Simulation summary

* half-Heusler HfPtPb: vdW-DF-C09 (remark: doubtful: it includes the strain energy of another functional's geometry) E_f -0.58 eV atom⁻¹
* CoNi₂Te₂ in Ibam: DFT-HSE06 (remark: doubtful: it includes the strain energy of another functional's geometry) E_f -0.02 eV atom⁻¹
* Pb₃Sn₂S₄Se in I4mm: DFT-HSE06 (remark: doubtful: it includes the strain energy of another functional's geometry) E_f -0.47 eV atom⁻¹
* Hf₃Te₂Se₄ in Pm: rev-vdW-DF2 E_f -1.16 eV atom⁻¹
* Hf₂TiNi₂ in Immm: DFT-r2SCAN E_f -0.33 eV atom⁻¹
* IrPS₃Se in C2/m, free-standing 2D crystal, 1 layer: DFT (LDA) (remark: doubtful: it includes the strain energy of another functional's geometry) E_f -0.32 eV atom⁻¹
* ordered Hf₀.₅Ti₁.₅NiSi₂ in Amm2: DFT-r2SCAN E_f -0.77 eV atom⁻¹
* Na₂GaBO₄ in I4̄: DFT-PBEsol E_f -2.10 eV atom⁻¹
* Na₂CdSnS₄ in I4̄: PET-OMat-S (machine-learned potential) E_f -0.81 eV atom⁻¹
* tetragonal CsAgCl₂: PET-OMAD-S (machine-learned potential) E_f -1.25 eV atom⁻¹
* Cd₂SPo in I4̄2d: DFT-r2SCAN E_f -0.56 eV atom⁻¹
* ordered LaCr₂Si₀.₅Ge₁.₅C in I4mm: DFT-PBEsol E_f -0.45 eV atom⁻¹
* Sc₃Au₂Al₂Zn₂ in Cm: r²SCAN-L (remark: doubtful: it includes the strain energy of another functional's geometry) E_f -0.57 eV atom⁻¹
* kotulskite (PdTe) in P63/mmc: DFT-PBEsol E_f -0.38 eV atom⁻¹ [observed: formation enthalpy = -9 kcal/mol (298 K)]
* Ta2Nb2CrN5 in I4mm: MACE-MPA-0 (machine-learned potential) (remark: not the ground state) E_f -0.87 eV atom⁻¹
* Zr3TaSe8 in R-3m: r²SCAN+rVV10 E_f -1.38 eV atom⁻¹
* MoNi₅ in F4̄3m: DFT (LDA) (remark: doubtful: it includes the strain energy of another functional's geometry) E_f -0.02 eV atom⁻¹
* ordered SrCuSc₀.₅Al₀.₅N in Imma: DFT-r2SCAN E_f -0.58 eV atom⁻¹
* Y3Zn2Si4 in C2/m: DFT-HSE06 (remark: doubtful: it includes the strain energy of another functional's geometry) E_f -0.71 eV atom⁻¹
* CoNi4Cu3 in P3m1: MACE-MPA-0 (machine-learned potential) E_f 0.04 eV atom⁻¹
* FeCoPI in Pmm2: r²SCAN+rVV10 E_f 0.10 eV atom⁻¹
* PtNi₂CuAl₄ in P4mm: MACE-MPA-0 (machine-learned potential) E_f -0.62 eV atom⁻¹
* AuCNS in C2/c: DFT-r2SCAN (remark: doubtful) E_f 0.23 eV atom⁻¹
* Ta3WC3 in R3m: MACE-MPA-0 (machine-learned potential) E_f -0.40 eV atom⁻¹